DFT results

At the r²SCAN level, a magnesium substitutional on lithium in AuLa2LiO2Se2 (No. 115) (1 out of 4) shows a substitution energy of 1.55 eV. At the r²SCAN+rVV10 level, a silver substitutional on rhodium (next to 3 Ir and 9 Rh) in IrRh4 (No. 166) (1 out of 28) (remark: doubtful: it includes the strain energy of another functional's geometry) shows a substitution energy of 1.25 eV. According to HSE, a silver substitutional on zinc (site 2 of 3) in modified spinel O4SiZn2 (1 out of 8) has a substitution energy of 4.09 eV. At the HSE level, a tungsten substitutional on zirconium in NiSi4Ti2Zr (No. 6) (1 out of 4) (remark: doubtful: it includes the strain energy of another functional's geometry) shows a substitution energy of 1.87 eV. According to r²SCAN, a titanium substitutional on zirconium in Cs2O3Zr (No. 63) (1 out of 6) has a substitution energy of 0.48 eV. At the r²SCAN level, As substituting for Ge (site 8 of 8) in Sn3Ge8Si (Cm) (1 in 24) (remark: doubtful) shows a substitution energy of 0.26 eV. According to vdW-DF3-opt1, a tantalum substitutional on tungsten in CN3NbW3 (No. 187) (1 out of 9) (remark: doubtful: it includes the strain energy of another functional's geometry) has a substitution energy of -1.78 eV. At the PET-OMat-S (machine-learned potential) level, a strontium substitutional on barium in AuBaGe2Pd (No. 67) (1 out of 6) shows a substitution energy of -0.09 eV. According to r²SCAN+SOC, a lanthanum substitutional on barium (site 2 of 2) in BaGaGe (No. 194) (1 out of 12) (remark: doubtful: it includes the strain energy of another functional's geometry) has a substitution energy of -0.39 eV. According to r²SCAN, an arsenic substitutional on tellurium (next to 3 Sb) in a sheet of SbScSe2Te (1 out of 6) has a substitution energy of 0.58 eV. According to PBEsol+D3(BJ), a tin substitutional on magnesium in chalcopyrite MgP2Si (1 out of 10) (remark: doubtful: it includes the strain energy of another functional's geometry) has a substitution energy of 2.37 eV. According to DFT-LDA, a tungsten substitutional on scandium in ScTeZr (No. 129) (1 out of 8) (remark: doubtful: it includes the strain energy of another functional's geometry) has a substitution energy of 3.80 eV. According to r²SCAN+rVV10, a palladium substitutional on silicon in stannite Cu2HgSiTe4 (No. 121) (1 out of 4) has a substitution energy of 0.55 eV. According to BEEF-vdW, a nickel substitutional on chromium (site 2 of 2) in ordered CrW0.5Mo0.5C2 (No. 25) (1 out of 8) (remark: doubtful: it includes the strain energy of another functional's geometry) has a substitution energy of 2.40 eV. At the PET-OMAD-S (machine-learned potential) level, a niobium substitutional on tantalum in MnTa3 (No. 223) (1 out of 24) shows a substitution energy of 0.06 eV. According to MACE-MPA-0 (machine-learned potential), Al substituting for B in V5BGe3 (P63/mcm) (1 in 4) has a substitution energy of 1.91 eV. At the DFT-LDA level, a sulfur substitutional on nitrogen (site 3 of 7) in InN7Sc5Y (No. 8) (1 out of 28) (remark: doubtful: it includes the strain energy of another functional's geometry) shows a substitution energy of 0.88 eV. At the r²SCAN+rVV10 level, a lithium substitutional on germanium in monoclinic Ge2In2O7 (1 out of 6) shows a substitution energy of 6.78 eV. According to HSE, a selenium substitutional on lithium in ferroelectric LiNbO3 (1 out of 8) (remark: doubtful: it includes the strain energy of another functional's geometry) has a substitution energy of 8.06 eV. According to r²SCAN+rVV10, Mn substituting for Co in Y2CoNiB2N2 (P-4m2) (1 in 4) has a substitution energy of 0.62 eV. At the GGA-PBEsol level, Zr substituting for La (8-fold site) in SrMg4La5 (P4/mmm) (1 in 20) (remark: doubtful) shows a substitution energy of 0.84 eV. According to DFT-LDA, an oxygen substitutional on nitrogen (next to 1 Al and 3 Ga) in ordered Ga0.5Al0.5N (No. 160) (1 out of 16) has a substitution energy of -0.57 eV. According to GGA-PBEsol, a calcium substitutional on strontium in O4SrW (No. 15) (1 out of 4) has a substitution energy of 0.19 eV. According to HSE, Ru substituting for Co (site 1 of 3) in Hf2Co5B4 (Fmmm) (1 in 15) has a substitution energy of -0.18 eV.